Calculated properties

HSE06 gives chalcopyrite AlAgSe2 (+1% strain along [001], no Poisson relaxation) a mean nearest-neighbour distance of 2.473 angstrom, a d_min(Se–first shell) of 2.403 angstrom and a maximum first-shell Se–neighbour separation r_max of 2.682 angstrom.
HSE06 predicts that Ge2ZrTiO6 (Pm) (keeping the Ge2HfZrO6 lattice) has a mean nearest-neighbour distance of 1.928 angstrom and an avg. NN distance at the Ti site (6 neighbors) of 2.063 angstrom.